{"compound": "TiNiAg", "space_group": "I4mm", "method": "DFT (r2SCAN)", "3d-projected local density of states at the Fermi level per eV per titanium atom": 0.62, "3d-projected local density of states at the Fermi level per eV per nickel atom": 0.25, "4d-projected local density of states at the Fermi level per eV per silver atom": 0.028}
{"compound": "ScZr2Ag", "space_group": "Cm", "method": "DFT (r2SCAN)", "3d-projected local density of states at the Fermi level per eV per scandium atom": 0.76, "4d-projected local density of states at the Fermi level per eV per zirconium atom": 0.94, "4d-projected local density of states at the Fermi level per eV per silver atom": 0.066}
{"compound": "Nb3VO8", "space_group": "Cm", "method": "r2SCAN+U", "4d-projected local density of states at the Fermi level per eV per niobium atom": 0.43, "3d-projected local density of states at the Fermi level per eV per vanadium atom": 0.42, "2p-projected local density of states at the Fermi level per eV per oxygen atom": 0.036}
{"compound": "Sr2RhIr3Ga4", "space_group": "P-4m2", "method": "DFT (r2SCAN)", "4d-projected local density of states at the Fermi level per eV per strontium atom": 0.20, "4d-projected local density of states at the Fermi level per eV per rhodium atom": 0.31, "5d-projected local density of states at the Fermi level per eV per iridium atom": 0.38, "4s-projected local density of states at the Fermi level per eV per gallium atom": 0.051, "4p-projected local density of states at the Fermi level per eV per gallium atom": 0.30}
{"compound": "manganese iron germanide MnFe6Ge", "space_group": "P-6m2", "method": "DFT (r2SCAN)", "3d-projected local density of states at the Fermi level per eV per manganese atom": 0.30, "3d-projected local density of states at the Fermi level per eV per iron atom": 0.47, "4s-projected local density of states at the Fermi level per eV per germanium atom": 0.021, "4p-projected local density of states at the Fermi level per eV per germanium atom": 0.35}
{"compound": "copper zinc antimonide CuZnSb2", "space_group": "P-3m1", "method": "DFT (r2SCAN)", "3d-projected local density of states at the Fermi level per eV per copper atom": 0.17, "3d-projected local density of states at the Fermi level per eV per zinc atom": 0.015, "5s-projected local density of states at the Fermi level per eV per antimony atom": 0.042, "5p-projected local density of states at the Fermi level per eV per antimony atom": 0.62}
{"compound": "Y-Pt-Sn compound Y3Pt2Sn3", "space_group": "P-62m", "method": "DFT (r2SCAN)", "4d-projected local density of states at the Fermi level per eV per yttrium atom": 0.44, "5d-projected local density of states at the Fermi level per eV per platinum atom": 0.14, "5s-projected local density of states at the Fermi level per eV per tin atom": 0.053, "5p-projected local density of states at the Fermi level per eV per tin atom": 0.34}
{"compound": "CsUTiSe5", "space_group": "Pmma", "method": "r2SCAN+rVV10", "6d-projected local density of states at the Fermi level per eV per uranium atom": 0.10, "5f-projected local density of states at the Fermi level per eV per uranium atom": 1.63, "3d-projected local density of states at the Fermi level per eV per titanium atom": 0.37, "4p-projected local density of states at the Fermi level per eV per selenium atom": 0.14}
{"compound": "La-Co-Ni compound LaCoNi", "space_group": "P-6m2", "method": "DFT (r2SCAN)", "5d-projected local density of states at the Fermi level per eV per lanthanum atom": 0.14, "4f-projected local density of states at the Fermi level per eV per lanthanum atom": 0.014, "3d-projected local density of states at the Fermi level per eV per cobalt atom": 0.12, "3d-projected local density of states at the Fermi level per eV per nickel atom": 0.083}
{"compound": "V-Mn compound V5Mn", "space_group": "Imma", "method": "DFT (r2SCAN)", "3d-projected local density of states at the Fermi level per eV per vanadium atom": 1.00, "3d-projected local density of states at the Fermi level per eV per manganese atom": 0.50}
{"compound": "lanthanum nickel tin germanide La2Ni3SnGe4", "space_group": "P-4m2", "method": "DFT (r2SCAN)", "4p-projected local density of states at the Fermi level per eV per germanium atom": 0.20}
{"compound": "manganese arsenide Mn5As", "space_group": "C2/m", "method": "DFT (r2SCAN)", "3d-projected local density of states at the Fermi level per eV per manganese atom": 0.56, "4s-projected local density of states at the Fermi level per eV per arsenic atom": 0.009, "4p-projected local density of states at the Fermi level per eV per arsenic atom": 0.12}
{"compound": "Zr3NbCu2", "space_group": "P4/mmm", "method": "DFT (r2SCAN)", "4d-projected local density of states at the Fermi level per eV per zirconium atom": 1.08, "4d-projected local density of states at the Fermi level per eV per niobium atom": 1.48, "3d-projected local density of states at the Fermi level per eV per copper atom": 0.14}
{"compound": "V-Mo-Al compound V3Mo3Al2", "space_group": "R32", "method": "DFT (r2SCAN)", "3d-projected local density of states at the Fermi level per eV per vanadium atom": 1.06, "4d-projected local density of states at the Fermi level per eV per molybdenum atom": 0.48, "3p-projected local density of states at the Fermi level per eV per aluminum atom": 0.15}
{"compound": "La-Mg-In compound La2Mg16In", "space_group": "R3m", "method": "DFT (r2SCAN)", "5d-projected local density of states at the Fermi level per eV per lanthanum atom": 0.86, "4f-projected local density of states at the Fermi level per eV per lanthanum atom": 0.082, "5s-projected local density of states at the Fermi level per eV per indium atom": 0.020, "5p-projected local density of states at the Fermi level per eV per indium atom": 0.28}
{"compound": "Sc2IrSi", "space_group": "P21/m", "method": "DFT (r2SCAN)", "3d-projected local density of states at the Fermi level per eV per scandium atom": 0.41, "5d-projected local density of states at the Fermi level per eV per iridium atom": 0.30, "3p-projected local density of states at the Fermi level per eV per silicon atom": 0.41}
{"compound": "MoMnSi", "space_group": "P-62m", "method": "DFT (r2SCAN)", "4d-projected local density of states at the Fermi level per eV per molybdenum atom": 0.51, "3d-projected local density of states at the Fermi level per eV per manganese atom": 0.36, "3p-projected local density of states at the Fermi level per eV per silicon atom": 0.062}
{"compound": "Sr-Au-Ga-Al compound SrAu2GaAl", "space_group": "P4/nmm", "method": "DFT (r2SCAN)", "4d-projected local density of states at the Fermi level per eV per strontium atom": 0.51, "5d-projected local density of states at the Fermi level per eV per gold atom": 0.094, "4s-projected local density of states at the Fermi level per eV per gallium atom": 0.045, "4p-projected local density of states at the Fermi level per eV per gallium atom": 0.59, "3p-projected local density of states at the Fermi level per eV per aluminum atom": 0.49}
{"compound": "CaTeSe2", "space_group": "P4/mmm", "method": "r2SCAN+rVV10", "3d-projected local density of states at the Fermi level per eV per calcium atom": 0.015, "5s-projected local density of states at the Fermi level per eV per tellurium atom": 0.027, "5p-projected local density of states at the Fermi level per eV per tellurium atom": 0.58, "4p-projected local density of states at the Fermi level per eV per selenium atom": 0.20}
{"compound": "Sr3Pt3Zn2", "space_group": "Cmcm", "method": "DFT (r2SCAN)", "4d-projected local density of states at the Fermi level per eV per strontium atom": 0.36, "5d-projected local density of states at the Fermi level per eV per platinum atom": 0.15, "3d-projected local density of states at the Fermi level per eV per zinc atom": 0.007}
{"compound": "Ba-Ni-Zn compound Ba2Ni5Zn12", "space_group": "R-3m", "method": "DFT (r2SCAN)", "5d-projected local density of states at the Fermi level per eV per barium atom": 0.94, "3d-projected local density of states at the Fermi level per eV per nickel atom": 0.74, "3d-projected local density of states at the Fermi level per eV per zinc atom": 0.010}
{"compound": "cesium sodium tin antimonide Cs2NaSnSb2", "space_group": "Ibam", "method": "r2SCAN+rVV10", "5s-projected local density of states at the Fermi level per eV per tin atom": 0.30, "5p-projected local density of states at the Fermi level per eV per tin atom": 0.067, "5s-projected local density of states at the Fermi level per eV per antimony atom": 0.004, "5p-projected local density of states at the Fermi level per eV per antimony atom": 0.39}
{"compound": "β-YbLaS3", "method": "DFT (r2SCAN)", "5d-projected local density of states at the Fermi level per eV per lanthanum atom": 0.007, "4f-projected local density of states at the Fermi level per eV per lanthanum atom": 0.005, "5d-projected local density of states at the Fermi level per eV per ytterbium atom": 0.006, "4f-projected local density of states at the Fermi level per eV per ytterbium atom": 0.59, "3p-projected local density of states at the Fermi level per eV per sulfur atom": 0.054}
{"compound": "Li-Pt-Ga compound LiPtGa2", "space_group": "Fm-3m", "method": "DFT (r2SCAN)", "5d-projected local density of states at the Fermi level per eV per platinum atom": 0.15, "4s-projected local density of states at the Fermi level per eV per gallium atom": 0.041, "4p-projected local density of states at the Fermi level per eV per gallium atom": 0.28}
{"compound": "Mg-Zn-Al compound Mg6ZnAl", "space_group": "P-6m2", "method": "DFT (r2SCAN)", "3d-projected local density of states at the Fermi level per eV per zinc atom": 0.006, "3p-projected local density of states at the Fermi level per eV per aluminum atom": 0.49}
{"compound": "Sc4GeAsS2", "space_group": "P2/m", "method": "DFT (r2SCAN)", "3d-projected local density of states at the Fermi level per eV per scandium atom": 0.38, "4s-projected local density of states at the Fermi level per eV per germanium atom": 0.001, "4p-projected local density of states at the Fermi level per eV per germanium atom": 0.097, "4s-projected local density of states at the Fermi level per eV per arsenic atom": 0.002, "4p-projected local density of states at the Fermi level per eV per arsenic atom": 0.060, "3p-projected local density of states at the Fermi level per eV per sulfur atom": 0.042}
{"compound": "gadolinium platinum indium silicide GdPt2InSi", "space_group": "P4/nmm", "method": "DFT (r2SCAN)", "5d-projected local density of states at the Fermi level per eV per gadolinium atom": 0.79, "4f-projected local density of states at the Fermi level per eV per gadolinium atom": 0.054, "5d-projected local density of states at the Fermi level per eV per platinum atom": 0.35, "5s-projected local density of states at the Fermi level per eV per indium atom": 0.045, "5p-projected local density of states at the Fermi level per eV per indium atom": 0.54, "3p-projected local density of states at the Fermi level per eV per silicon atom": 0.42}
{"compound": "Cu6GaGe", "space_group": "Pmm2", "method": "DFT (r2SCAN)", "3d-projected local density of states at the Fermi level per eV per copper atom": 0.11, "4s-projected local density of states at the Fermi level per eV per gallium atom": 0.093, "4p-projected local density of states at the Fermi level per eV per gallium atom": 0.45, "4s-projected local density of states at the Fermi level per eV per germanium atom": 0.083, "4p-projected local density of states at the Fermi level per eV per germanium atom": 0.44}
{"compound": "Ca6AuSb2", "space_group": "P-62m", "method": "r2SCAN+rVV10", "3d-projected local density of states at the Fermi level per eV per calcium atom": 0.10, "5d-projected local density of states at the Fermi level per eV per gold atom": 0.007, "5s-projected local density of states at the Fermi level per eV per antimony atom": 0.003, "5p-projected local density of states at the Fermi level per eV per antimony atom": 0.042}
{"compound": "Y4PtInGe4", "space_group": "C2/m", "method": "DFT (r2SCAN)", "4d-projected local density of states at the Fermi level per eV per yttrium atom": 0.60, "5d-projected local density of states at the Fermi level per eV per platinum atom": 0.20, "5s-projected local density of states at the Fermi level per eV per indium atom": 0.080, "5p-projected local density of states at the Fermi level per eV per indium atom": 0.19, "4s-projected local density of states at the Fermi level per eV per germanium atom": 0.027, "4p-projected local density of states at the Fermi level per eV per germanium atom": 0.18}
{"compound": "V3Mn2Fe", "space_group": "P4/mmm", "method": "DFT (r2SCAN)", "3d-projected local density of states at the Fermi level per eV per vanadium atom": 0.58, "3d-projected local density of states at the Fermi level per eV per manganese atom": 0.30, "3d-projected local density of states at the Fermi level per eV per iron atom": 0.18}
{"compound": "barium arsenide Ba4As", "space_group": "Cm", "method": "r2SCAN+rVV10", "5d-projected local density of states at the Fermi level per eV per barium atom": 0.37, "4s-projected local density of states at the Fermi level per eV per arsenic atom": 0.007, "4p-projected local density of states at the Fermi level per eV per arsenic atom": 0.11}